Simulation summary

compound  space group  case  functional  remark  substitution energy [eV]
InAl7N8  Pm  Si substituting for N (site 5 of 8), 1 in 16  r2SCAN meta-GGA  -  8.8
Br₆Cs₂IrK  Fm3̄m  As_Ir, 1 in 4  PET-OMat-S (machine-learned potential)  -  -1.0
Sc2ZrN2  R-3m  In substituting for Sc, 1 in 14  MS-PBEl  doubtful: it includes the strain energy of another functional's geometry  1.8
CoNa₂O₄Sn  P2/m  Cl_O (3-fold site), 1 in 16  DFT (PBEsol)  -  2.0
Ge₃Ir₄La₂Zn  P4̄m2  Hg_Zn, 1 in 4  DFT (PBEsol)  -  1.1
MgO₈Sn₇  I4mm  Al_Sn (site 4 of 7), 1 in 14  r2SCAN+D3(BJ)+SOC  doubtful  -1.3
majindeite (Mg₂Mo₃O₈)  -  La_Mo, 1 in 6  optB88-vdW  doubtful: it includes the strain energy of another functional's geometry  -0.4
NSr₃Zn  R3̄m  Mg_Zn, 1 in 7  r2SCAN meta-GGA  -  0.2
stannite copper zinc tin sulfide  -  Ti_Sn, 1 in 5  HSE06 hybrid DFT  -  -2.4
Ag₅Zr  P4/mmm  Cd_Ag (site 3 of 3), 1 in 20  DFT (PBEsol)  -  -0.2
Al₂In₅NP₆  P1  Ge_P (site 3 of 6), 1 in 12  AM05  doubtful: it includes the strain energy of another functional's geometry  1.9
Ga₂Ir₃Mg₃Zn  P6̄2m  Ag_Ir, 1 in 9  rMS-RPBEl  doubtful: it includes the strain energy of another functional's geometry  0.8
La₂O₅Zr  Cmcm  Y_La, 1 in 8  SCAN+rVV10  doubtful: it includes the strain energy of another functional's geometry  -0.3
Ag₂AsO₆V  P1̄  Ti_As, 1 in 4  r2SCAN+D3(BJ)-ATM  doubtful: it includes the strain energy of another functional's geometry  -4.1
Au₄S₃Tl₂  Pmmn  Ni_Au (site 2 of 2), 1 in 16  HSE06 hybrid DFT  doubtful: it includes the strain energy of another functional's geometry  -0.1
NaP₂S₆Sc  Fdd2  Hf_Sc, 1 in 4  HSE06 hybrid DFT  doubtful: it includes the strain energy of another functional's geometry  2.0